First-principles data

Formula & Space group & Case & Theory & Remark & Result \\
\hline
TlYbS$_2$(10$\bar{1}$4) surface & R$\bar{3}$m & top layer S, then TlYb & r²SCAN & - & sphere-integrated magnetisation of the outermost ytterbium atoms 0.68 μB \\
TaPd & P4/nmm & Al as a dilute alloying solute & r²SCAN & it replaces Ta; with a chemical potential of -0.13 eV for the replaced atom & solution enthalpy referenced to the pure solute element -0.92 eV \\
AgNb3O8 & Ibam & (011) surface, ending in O over O and 2 O, from the bulk band edges & r²SCAN & - & ionization potential (IP) 7.08 eV \\
zinc bromide & I4$_1$/acd & selenium-for-bromine substitution (Se$_{\mathrm{Br}}$), on the 32g position, fractional coordinates 0.01, -0.0, 0.88 & r2SCAN+rVV10 with HSE06 band edges & - & E(+/0) - E$_{VBM}$ 0.86 eV; E$_{CBM}$ - E(+/0) 3.65 eV; E(0/-) - E$_{VBM}$ 2.37 eV; E$_{CBM}$ - E(0/-) 2.15 eV \\
Bi4MgO8 & P-1 & (001) surface, ending in half a plane of Bi over Bi and O, from the bulk band edges & r²SCAN & - & ionization potential (IP) 4.64 eV \\
Ca$_5$P$_8$ & C2/m & selenium-for-phosphorus substitution (Se$_{\mathrm{P}}$), crystallographic site 4i, (x, y, z) = (0.28, 0, 0.74) & r2SCAN with HSE06 band edges & - & unpaired-spin count for q = +1 0.00; unpaired-spin count for q = 0 1; unpaired-spin count for q = -1 0.00 \\
wurtzite zinc oxide & - & platinum diffusing interstitially, neutral & HSE06 & - & energy barrier for migration within the (0 0 1) plane 1.38 eV \\
Hf$_2$N$_2$S & Immm & small electron polaron & r²SCAN & no self-trapped carrier was found & energy gain of the trapped state over the delocalized state 0.00 eV \\
Ge2Sb2Te5 & Cm & (20-1) surface, ending in half a plane of Te over Sb and, on the other side, ending in half a plane of Te over Te and Ge & r2SCAN+rVV10 & - & surface energy γ̄ (mean of top and bottom surfaces) 0.39 J m-2; azimuthally averaged mean surface stress (tensile > 0) -0.3 N/m \\
TlAlGeS$_3$ & P2$_1$/m & - & r²SCAN & - & energy above the convex hull 59 meV atom⁻¹; atomisation energy per atom 3.82 eV per atom; density 4.84 g cm⁻³; formation energy with SOC -0.721 eV per atom \\
SrAu$_3$In$_3$(001) surface & Pmmn & top layer Au, then 2 In & r²SCAN & - & Au surface-atom displacement along the outward normal, referenced to the slab center -0.24 Å \\
Ba$_4$Fe$_3$Se$_{10}$(001) surface & P2$_1$/c & top layer Se, then Ba, from the bulk band edges & HSE06 & - & ionization potential (IP) 4.01 eV \\
magnesium oxide & Fm$\bar{3}$m & carbon-for-oxygen substitution (C$_{\mathrm{O}}$) & HSE06 & - & E(0/-) - E$_{VBM}$ 3.75 eV; E$_{CBM}$ - E(0/-) 2.79 eV; E(-/2-) - E$_{VBM}$ 4.91 eV; E$_{CBM}$ - E(-/2-) 1.63 eV \\
zinc-blende GeSi & - & magnesium-for-germanium substitution (Mg$_{\mathrm{Ge}}$) & r2SCAN with HSE06 band edges & - & E(0/-) - E$_{VBM}$ 0.39 eV; E$_{CBM}$ - E(0/-) 0.71 eV; E(-/2-) - E$_{VBM}$ 0.81 eV; E$_{CBM}$ - E(-/2-) 0.28 eV \\
Mo$_2$Se$_3$S & P3m1 & neutral molybdenum vacancy defect (Vac$_{\mathrm{Mo}}$), Mo-rich growth, 1b site at fractional coordinates 1/3, 2/3, 0.49 & r2SCAN+rVV10 & - & defect formation enthalpy ΔH$_f$ 6.12 eV \\
Sc0.25Bi0.75VO4 & I41/amd & random alloy & r²SCAN & - & mixing enthalpy 12.8 meV atom⁻¹; solid-solution interaction parameter W 0.411 eV per shared site; density 5.73 g cm⁻³; departure of the cell volume from Vegard's law (positive if larger) 0.2 % \\